We ran LDA on r²SCAN+rVV10 geometries on a substrate-free film with 6 layers of cations cut parallel to (100) from a theta-phase Al2O3 crystal (C2/m) (indexed on a 11.8 × 2.9 × 5.6 Å cell, 2×1 cell, with 2 HCl taken up on each face per 33 Å² cell) (remark: not checked against measurements) and found that its E_surf (mean of both faces, relative to the crystal and free HCl at 0 K) is 0.20 J/m^2, its ΔE vs. bulk α phase (R-3c) + free HCl at 0 K is 160.8 meV per cation, its energy of the crystal that it was cut from relative to the bulk α (corundum, R-3c) phase is 127.8 meV per cation and its energy of adsorption on the initially bare film, per HCl (negative when energetically favoured) is -0.731 eV.
When CoSi2 thermal ALD with alternating Co(CH2CHCH2)(CO)3 and SiH2Cl2 pulses, Co(CH2CHCH2)(CO)3 first, on Si-terminated CoSi2(111) (doses: 10 Pa for 2 s then 100 Pa for 10 s, with 5 s purges) is calculated with a mean-field microkinetic model on optB88-vdW//rev-vdW-DF2 (worse than guessing on published processes) (remark: this model missed its lab check; growth from the precursor alone may be false; the model has no sink for the precursor's carbon, so any that stays limits growth; saturation is unsure, as dense layers rebuild the surface; self-limited growth, with solid C favoured), the net GPC (Co, 300 °C) is 0.71 atoms/nm² and the net GPC (Si, 300 °C) is 1.4 atoms/nm².
When the La_{Hf} defect in monoclinic hafnium oxide (net spin 2 μB at charge +1 and 1 μB at charge 0) is calculated with HSE06 (remark: the same atoms are lower as another defect; the host also self-traps holes; from an extrapolated curve; such barriers missed their lab check, and real ones can be far lower), the classical activation energy for hole capture at charge 0, from the CC diagram is 0.14 eV and the hole capture barrier from Marcus theory (initial charge state 0) is 0.17 eV.
When the reaction Si-H + H2O → Si-OH + H2 of one molecule with one Si-H bond in silicon-rich a-SiN:H ([H] = 13 at.%, cell composition Si52N56H16) (at one 1.48 Å bond picked as typical, with the attacked Si bonded to 1 H, 2 N and 1 Si, and the leaving H to 1 Si) is calculated with transition-state theory on r²SCAN+rVV10 (remark: not checked against measurements; the glass is a bond-switching model; no tunnelling or back reaction), the log₁₀ A (pre-exponential factor A in s⁻¹, with zero-point correction, 25 °C) is 14.2, the log₁₀ k (k in s⁻¹, from the reactant complex, 400 °C) is 1.9, the log10 per-bond rate (s⁻¹, equilibrated with 1 bar of gas, 400 °C) is -4.7, the log₁₀ A (pre-exponential factor A in s⁻¹, with zero-point correction, 400 °C) is 12.9, the log₁₀ k (k in s⁻¹, from the reactant complex, 900 °C) is 6.2 and the log10 per-bond rate (s⁻¹, equilibrated with 1 bar of gas, 900 °C) is -0.5.
When an In atom (bonded to 5 O at 2.10 to 2.18 Å) in amorphous InGaZnO4 (a-InGaZnO4) (defect-free, quenched sample 4) is calculated with HSE06 on r²SCAN geometries (remark: such values missed their lab check, which had only other elements; a learned potential made the glass), the ¹¹⁵In nuclear quadrupole coupling constant (C_Q) is 112 MHz.
We ran PBE0-D3(BJ) on gaseous NHF2 and found that its dipole moment μ is 1.88 D, its orbital energy of the HOMO is -8.90 eV, its computed energy difference between the LUMO and the HOMO is 8.67 eV, its vibrational zero-point energy is 52.2 kJ/mol, its standard molar entropy S°_m(298 K) is 252 J/(mol K) and its harmonic vibrational frequency of the most intense IR band is 944 cm^-1.
When Ga on the Zr sublattice at the 180° domain boundary on (010) in polar orthorhombic ZrO2 (Pca2_1, No. 29) (with the tetragonal pattern reversed and the polar layers in register, which is locally Pbca, charge -1, defect at (0, 0, 0) of the non-polar parent's cell, one defect per 54 Å² of wall, wall moving with oxygen crossing the cation plane) is calculated with r²SCAN on r²SCAN+rVV10 geometries (remark: not checked against measurements), the pristine-wall migration barrier for the same area of wall is 0.688 eV.
When interstitial Si in zinc-blende SiGe [F-43m] (an ordered alloy, charge 0, C1 symmetry, local vibrational mode: the highest of 4) is calculated with RPBE at r²SCAN's lattice, the vibrational wavenumber in the harmonic approximation using a cell with 64 sites and a single k point is 484 cm^-1.
When gaseous Ge(CH2Ph)Cl3 (name: (benzyl)trichlorogermane) is calculated with r²SCAN-D4//ωB97X-D3(BJ) (remark: not checked against measurements), the vertical ionisation energy (VIE) is 8.81 eV, the AIE is 8.53 eV, the EA (adiabatic) is 1.56 eV and the vertical detachment energy of the anion is 3.17 eV.
We ran LC-ωPBE-D3(BJ)/SMD//B3LYP-D4 with no outer waters and a literature proton hydration energy on H⁺ release in aqueous medium ([RuO4] + H2O ⇄ [RuO4(OH)]⁻ + H⁺) (remark: the same calculation in ωB97M-V/SMD missed its lab check; the method's mean absolute error on like measurements is 4.1 log units) and found that its ionisation constant pKa at 25 °C is 25.8.
When SrTiO3 perovskite (1 Ca_Ti + 1 O vacancy per 8 f.u.) (lowest arrangement found, stress-free, space group P1, pseudocubic axes a ≤ b ≤ c) is calculated with r²SCAN+rVV10 (remark: this method missed its lab check; the cell is polar, so this may be a frozen ferroelectric's response; omits the quantum motion that keeps real SrTiO3 non-polar), the frequency of the a-polarised soft phonon is 57 cm^-1, the polar soft-mode frequency ωSM along b is 40 cm^-1, the soft-mode frequency along the c axis is 138 cm^-1, the Δε_soft/ε_ion along a is 0.15, the b-axis soft-mode contribution normalized to the b-axis ionic dielectric constant is 0.14 and the fraction of the c-axis ionic permittivity due to the soft mode is 0.18.
We ran HSE06-D3(BJ)//r²SCAN+rVV10 with a ωB97M-V cluster correction on the reaction N-H* + WCl5 → N-WCl4* + HCl (first ligand exchange) on NH2/NH-terminated β-Si3N4(0001) (6.0 NH2 nm⁻², 6.0 NH nm⁻²) (1.50 nm² cell) (remark: r2SCAN+rVV10 missed its lab check on barriers; a lower path may exist) and found that its transition-state energy relative to an intermediate is 0.57 eV, its ETS relative to separated reactants is -1.21 eV and its backward barrier from an intermediate is 0.49 eV.
When Th at the Ir/TiN coincidence phase boundary with (111) planes facing each other and Ti-terminated TiN (most stable site, one solute atom per 1.02 nm², matched at 16:13 surface cells, rotated by 13.9°, TiN strained by 0.8% and 0.8%) is calculated with r2SCAN (remark: an idealized interface, with no sites tried inside the TiN), the minimum Th-Ir distance from the solute is 2.80 Å, the net atomic charge of the Th solute (Bader) is 1.70 e, the Hirshfeld magnetic moment of the thorium solute is 0.00 μB and the thorium solute atomic volume from Voronoi analysis is 16.4 Å³.
When a surface O atom (bonded to H and Si, and to Al of the adsorbate; donating an H bond to O; level with the adsorbate-free surface's top heavy atom) beside intact adsorbed AlHMe2 on OH- and H-passivated Si(100)-2×1 (one of each per dimer, OH lining one side of the row and H the other) (coverage 0.85 per nm²) is calculated with r²SCAN ΔSCF on r²SCAN+rVV10 geometries (remark: its lab check passed, but had no case like this), the O 1s core ionization energy (relative to the vacuum level of the surface with no adsorbate, calibrated using one experimental peak) is 537.52 eV.
We ran r²SCAN+rVV10 on the reaction Si-H + HF → Si-F + H2 of one molecule with one Si-H bond in a-SiCN:H with 39 at.% H (modeled as Si36N22C28H54) (at one 1.5 Å bond picked for a low transition state, with the attacked Si bonded to 1 H, 2 N and 1 C, and the leaving H to 1 Si) (remark: the glass is a bond-switching model) and found that its computed Γ-point band gap of the cell before the molecule is introduced is 3.89 eV, its computed supercell band gap at Γ with the unreacted molecule nearby is 3.91 eV and its computed cell bandgap at the Γ point after the reaction is 3.88 eV.
When polar orthorhombic (Pca21) HfO2 with Y on 6.25% of the cation sites, compensating vacancies on 1.56% of the O sites and uncompensated vacancies on 3.12% of the O sites (stress-free, one quasi-random Hf30Y2O61 cell, single domain, axis 1 the long one and 3 along the polarization as counted from fluorite) is calculated with r2SCAN (remark: not checked against measurements; an electronic state is unsure), the piezoelectric coefficient d33 is -2.3 pm/V, the piezoelectric coefficient d31 is -2.6 pm/V, the piezoelectric coefficient d32 is -1.5 pm/V, the piezoelectric coefficient d15 is -2.6 pm/V, the piezoelectric coefficient d24 is 6.1 pm/V and the d33,f (clamped film, along c) is -3.64 pm/V.
We ran RPBE on rescaled r²SCAN geometries on an unsupported (111) film with a thickness of 1.1 nm, made of rhodium (Rh) [Fm-3m] (5 atomic layers, with 8 Cl atoms/nm² adsorbed in an ordered layer on the top face) and found that its DOS(EF) normalised by the number of atoms in the conductor is 1.64 states/(eV atom).
We ran r²SCAN + spin-orbit coupling + Boltzmann transport with a constant mean free path on Lu3Ge4 [Cmcm] (r2SCAN structure, axes a < b < c) (remark: not checked against measurements) and found that its three-axis average of the transverse orbital MR at a field-mean free path product of 100 T nm is 3.0 %, its three-axis average of the transverse orbital MR at a field-mean free path product of 1000 T nm is 61 %, its orbital Δρ∥/ρ0 averaged over three axes at Bℓ = 100 T·nm is 0.71 % and its orbital Δρ∥/ρ0 averaged over three axes at Bℓ = 1000 T·nm is 9.9 %.
We ran PBEsol on r²SCAN geometries on an added Mg atom in organosilicate glass (SiCOH), methyl-to-silicon ratio 2:3 (charge +2, Fermi level at mid-gap, mean over cells' lowest sites) (remark: not checked against measurements; the glass is a bond-switching model) and found that its incorporation energy with respect to bulk Mg is 0.46 eV and its incorporation energy relative to an isolated Mg atom is -1.26 eV.
We ran transition-state theory with Eckart tunneling on r²SCAN-D4//ωB97X-D3(BJ) on the gas-phase oxidative addition RhCp + CH4 → RhH(CH3)Cp (remark: the same calculation in ωB97M-V missed its lab check on rates; needs a change of spin, so may be far slower; may be far slower at low pressure) and found that its log10 of the high-pressure rate constant k∞ (cm³ molecule⁻¹ s⁻¹) on the singlet potential energy surface at T = 100 °C is -10.6, its log10 of the high-pressure rate constant k∞ (cm³ molecule⁻¹ s⁻¹) on the singlet potential energy surface at T = 200 °C is -11.0, its log10 of the high-pressure rate constant k∞ (cm³ molecule⁻¹ s⁻¹) on the singlet potential energy surface at T = 300 °C is -11.2 and its log10 of the high-pressure rate constant k∞ (cm³ molecule⁻¹ s⁻¹) on the singlet potential energy surface at T = 400 °C is -11.3.
When gaseous Fe(iPr-amd)2 (iPr-amd: N,N'-diisopropylacetamidinato) is calculated with PBE0-D3(BJ), the dipole moment μ is 0.05 D, the orbital energy of the HOMO is -4.99 eV, the computed energy difference between the LUMO and the HOMO is 4.72 eV, the vibrational zero-point energy is 1279.6 kJ/mol, the standard molar entropy S°_m(298 K) is 768 J/(mol K) and the harmonic vibrational frequency of the most intense IR band is 1565 cm^-1.
We ran transition-state theory on r²SCAN+rVV10 with rev-vdW-DF2's prefactor on an isolated Cu adatom on clean β-Mo2N(001) (remark: this method missed its lab check on barriers; the slab's magnetism may be an artefact) and found that its single-path hopping rate in the second most favorable direction at 25 °C is 3.8e-06 s⁻¹, its single-path hopping rate in the second most favorable direction at 100 °C is 0.017 s⁻¹, its single-path hopping rate in the second most favorable direction at 250 °C is 250 s⁻¹ and its single-path hopping rate in the second most favorable direction at 400 °C is 52000 s⁻¹.
When an unsupported (100) film with a thickness of 0.72 nm, made of copper (Cu) [Fm-3m] (4 atomic layers, with 7.8 O atoms/nm² adsorbed in an ordered layer on the top face) is calculated with r2SCAN, the DOS(EF) normalised by the number of atoms in the conductor is 0.349 states/(eV atom).
When Li7Sn2 [Cmmm] (r2SCAN structure, axes c < a < b) is calculated with r²SCAN + Boltzmann transport with a constant mean free path (remark: this method missed its lab check; a component's sign depends on the scattering that is assumed; so anisotropic that a polycrystal's value can lie far from the mean), the ordinary RH (B ∥ a, B → 0, 295 K) is -7.55 ×10⁻¹⁰ m³/C, the ordinary low-field Hall coefficient RH for B ∥ b at 295 K (negative for electrons) is -7.61 ×10⁻¹⁰ m³/C, the 295 K low-field ordinary Hall coefficient (B along c, electrons negative, holes positive) is -18.3 ×10⁻¹⁰ m³/C and the orientation-averaged normal Hall coefficient at 295 K (low field, negative for n-type conduction) is -11.1 ×10⁻¹⁰ m³/C.
We ran optB88-vdW//rev-vdW-DF2 on the next NH adsorbed on the (110) face of molybdenum with an existing adlayer of 7.1 NH/nm² (1.12 nm² cell) (remark: the same calculation in rev-vdW-DF2 missed its lab check on clean surfaces; the layer rearranges into a higher form than its reference, and a lower one may exist; the layer has a lower arrangement that the search missed; the search may have missed a lower arrangement of the layer) and found that its formation energy relative to NH3(g) and H2(g) is -1.04 eV and its ΔE_ads relative to the clean surface (positive = weaker adsorption) is 0.44 eV.
When the reaction Al(CH3)2* + RuF5* → Al(CH3)2F* + RuF4* on Al-terminated RuAl(100) is calculated with harmonic transition-state theory on rev-vdW-DF2 (remark: this method missed its lab check on barriers; a lower minimum lies just before the saddle), the common logarithm of the rate constant of the forward reaction in s⁻¹ per site, at 200 °C and unit coverages is 9.6, the common logarithm of the rate constant of the forward reaction in s⁻¹ per site, at 300 °C and unit coverages is 10.3 and the common logarithm of the rate constant of the forward reaction in s⁻¹ per site, at 400 °C and unit coverages is 10.8.
When the (Vac_{O}–Vac_{O}) defect complex in β-gallium oxide (on the O site with 3 Ga neighbours at a mean 1.91 Å and the O site with 3 Ga neighbours at a mean 1.87 Å, net spin 1 μB at charge +3 and 0 μB at charge +2, in a metastable form at charge +3) is calculated with r2SCAN (remark: one charge is never the lowest (negative U); the pair isn't bound at some charges; one charge would lose its carrier to a band; from an extrapolated curve; such barriers missed their lab check, and real ones can be far lower), the classical electron trapping barrier from configuration-coordinate potential energy curves, defect charge +3 before capture is 0.58 eV and the ΔEb for e⁻ capture (Marcus), initial charge state +3 is 0.73 eV.
We ran PBE0-D3(BJ)//ωB97X-D3(BJ) on the gas-phase dissociation n-C6H14 → CH3CHCH2CH2CH2CH3 + H (parent molecule: hexane) (remark: not checked against measurements) and found that its energy required to break the bond at T = 0 K is 3.99 eV.
When charge-compensated Sc-doped tetragonal HfO2 (P42/nmc) with Sc on 6.25% of cation sites and vacancies on 1.56% of O sites (clamped to the polar phase's (111) plane at -1% biaxial strain, in its own lowest orientation, one quasi-random Hf30Sc2O63 cell) is calculated with r²SCAN+rVV10 (remark: the tetragonal cell is distorted, and is tetragonal only on average), the average Bader charge of Sc is 2.12 e, the average Bader charge of Hf is 2.73 e and the average Bader charge of O is -1.37 e.
When the reaction O-H* + MoCl5 → O-MoCl4* + HCl at a full inhibitor layer of bis(dimethylamino)dimethylsilane (bound by SiMe2(NMe2)2 + H* → SiC4H12N* + C2H7N; 2.0 per nm²) on amorphous TiO2 with 4.1 OH per 100 Å² of surface (1.46 nm² cell) is calculated with HSE06-D3(BJ)//r²SCAN+rVV10 (remark: not checked against measurements; its electronic state is in doubt; one patch of a glass that a learned potential made; the adsorbed precursor is ionized, so this holds only at about one per cell), the activation energy from the adsorbed state is 0.62 eV.
We ran B2GP-PLYP-D3(BJ)//ωB97X-D3(BJ) on the gas-phase dissociation RuCp(allyl)(CO) → Ru(allyl)(CO) + Cp (remark: not checked against measurements) and found that its energy required to break the bond at T = 0 K is 4.69 eV.
We ran ωB97M(2)//PBE0-D3(BJ) on the gas-phase reaction [AlH2(SMe)]2 → 2 AlH2(SMe) (remark: not checked against measurements) and found that its reaction enthalpy for dissociation at 298 K is 179.6 kJ/mol.